HSE06 ΔSCF on r²SCAN+rVV10 geometries predicts that an O atom (bonded to C, and to La of the surface; accepting an H bond from O) of intact adsorbed hexafluoroacetylacetone (enol) on hexagonal La2O3 with a bare (0001) surface (adsorption density 0.83 nm⁻²) (remark: its lab check passed, but had no case like this; a little less sure, as it converged slowly) has an E_B(O 1s) (adsorbate-free surface E_vac = 0, calibrated to one experimental line) of 535.89 eV.

HSE06 ΔSCF on r²SCAN+rVV10 geometries predicts that a surface O atom (bonded to H and Si, and to Al of the adsorbate; donating an H bond to O; 0.9 Å below the adsorbate-free surface's top heavy atom) beside the adsorbed product of the step O-H* + AlMe2(OiPr) → O-AlMe(OiPr)* + CH4 on a-SiO2 (4.1 OH/nm²) (adsorption density 0.69 nm⁻²) (remark: its lab check passed, but had no case like this; one small patch, and a learned potential made the glass; the surface is metastable, as it has a lower form; the product may have lower forms) has an E_B(O 1s) (adsorbate-free surface E_vac = 0, calibrated to one experimental line) of 539.74 eV and a ΔBE(O 1s) vs. the substrate peak of 1.57 eV.

PBEsol ΔSCF on r²SCAN+rVV10 geometries gives a surface O atom (bonded to 2 Hf, and to Mo of the adsorbate; 0.3 Å below the adsorbate-free surface's top heavy atom) beside intact adsorbed MoF6 on clean monoclinic HfO2(001) slab (adsorption density 0.95 nm⁻²) (remark: its lab check passed, but had no case like this; the surface is metastable, as it has a lower form; partly dissociated, with a bond stretched by over 18%; at best metastable, as a reacted form is lower; a bond of the surface opens; less sure, as electrons probably drifted into a level that the hole pulls down) an E_B(O 1s) (adsorbate-free surface E_vac = 0, calibrated to one experimental line) of 537.39 eV and a ΔBE(O 1s) vs. the substrate peak of 1.21 eV.

r²SCAN ΔSCF on r²SCAN+rVV10 geometries gives an O atom (bonded to O, and to N of the surface) of intact adsorbed O3 on GaN(10-10) (clean surface) (adsorption density 1.01 nm⁻²) (remark: its lab check passed, but had no case like this; at best metastable, as a reacted form is lower; less sure, as electrons probably drifted into a level that the hole pulls down) an E_B(O 1s) (adsorbate-free surface E_vac = 0, calibrated to one experimental line) of 537.94 eV.

HSE06 ΔSCF on r²SCAN+rVV10 geometries gives a surface O atom (bonded to H and Zr, and to Zr of the adsorbate; 0.2 Å above the adsorbate-free surface's top heavy atom) beside intact adsorbed Zr(NMe2)4 on hydroxylated monoclinic ZrO2(-111), with 4.5 bridging OH per nm² (coverage 0.75 per nm²) (remark: its lab check passed, but had no case like this; a bond of the surface opens) an E_B(O 1s) (adsorbate-free surface E_vac = 0, calibrated to one experimental line) of 536.27 eV and a ΔBE(O 1s) vs. the substrate peak of 1.64 eV.

r²SCAN ΔSCF on r²SCAN+rVV10 geometries gives a surface O atom (bonded to 2 Ta, and to Hf of the adsorbate; 2.9 Å below the adsorbate-free surface's top heavy atom) beside intact adsorbed HfCl4 on amorphous Ta2O5 with 4.7 OH per nm² (coverage 0.79 per nm²) (remark: its lab check passed, but had no case like this; one small patch, and a learned potential made the glass; the surface is metastable, as it has a lower form) an E_B(O 1s) (adsorbate-free surface E_vac = 0, calibrated to one experimental line) of 535.68 eV, a ΔBE(O 1s) vs. the substrate peak of 0.45 eV, an O 1s initial-state shift vs. the substrate line of 0.43 eV and a relaxation contribution to the O 1s chemical shift with respect to the substrate peak of 0.02 eV.

PBEsol ΔSCF on r²SCAN+rVV10 geometries gives a surface O atom (bonded to H and Zn; accepting an H bond from O; 0.6 Å above the adsorbate-free surface's top heavy atom; one of 2 alike) beside intact adsorbed H2O2 on ZnO(0001) (wurtzite, hydroxylated, 5.6 bridging OH/nm²) (adsorption density 0.92 nm⁻²) (remark: the slab has an unscreened polarization field; the slab's own field lowers the top's lines by roughly 0.2 eV against the substrate's; at best metastable, as a reacted form is lower; a bond of the surface opens) an E_B(O 1s) (adsorbate-free surface E_vac = 0, calibrated to one experimental line) of 534.64 eV and a ΔBE(O 1s) vs. the substrate peak of 1.11 eV.

HSE06 ΔSCF on r²SCAN+rVV10 geometries gives a surface O atom (bonded to 2 Ti, and to Hf of the adsorbate; 1.3 Å below the adsorbate-free surface's top heavy atom; one of 2 alike) beside intact adsorbed HfBr4 on hydroxylated anatase TiO2(001), with 4.7 terminal OH per nm² (coverage 0.78 per nm²) (remark: its lab check passed, but had no case like this; the real surface's full reconstruction is left out) an E_B(O 1s) (adsorbate-free surface E_vac = 0, calibrated to one experimental line) of 535.54 eV and a ΔBE(O 1s) vs. the substrate peak of -0.21 eV.